Task: estimate the r2SCAN result for interstitial Al (Al_i) diffusion in dimolybdenum nitride (space group I4_1/amd, tetragonal) (remark: not checked against measurements; the host's order may not be its lowest; the perfect host can distort, which makes this less sure; a lower, rearranged form of the interstitial may be missing; a lower, disordered structure isn't counted).
Answer: migration barrier in all three dimensions 0.48 eV, formation energy of the highest transition state for Al migration, referenced to bulk Al 5.58 eV, energy of the true interstitial relative to the lowest-energy configuration, in which it occupies a host site 0.01 eV and diffusion barrier between interstitial sites, excluding paths that rest on a host atom's site 0.47 eV

Task: estimate the scalar-relativistic r2SCAN result for an isolated system of one neutral calcium atom and one neutral mercury atom (lowest-energy spin-unrestricted solution found).
Answer: expectation value of the total spin-squared operator S² at r = 1.3 Å 2.01, expectation value of the total spin-squared operator S² at r = 1.4 Å 2.01, expectation value of the total spin-squared operator S² at r = 1.5 Å 2.01, expectation value of the total spin-squared operator S² at r = 1.6 Å 2.01, expectation value of the total spin-squared operator S² at r = 1.8 Å 2.00 and expectation value of the total spin-squared operator S² at r = 2 Å 2.01

Task: estimate the HSE06 result for an O vacancy with 2 La in place of 2 Hf beside it near the interface of amorphous HfO2 on amorphous In2O3 (0.0 Å into the amorphous HfO2 from interface 1) (remark: one site in one model; the defect moves or rebonds away from this site).
Answer: total spin moment in charge state +2 0.00 Bohr magnetons

Q: What does PBEsol give for the band of the antisymmetric Mo-F stretch of F bonded to Mo (4 modes per cell) at the reacting site before the step O-MoF5* + H2O → O-MoF4(OH)* + HF (earlier: MoF6 binds at O-H and loses F as HF) on hydroxylated α-Al2O3(0001) (15.3 bridging OH/nm²) (in-plane cell area of 1.4 nm²) (remark: not checked against measurements; less sure, as it couples to atoms that were held; rough, from few k-points)?
A: The in-plane IR intensity per cell (x + y) is 580 km/mol.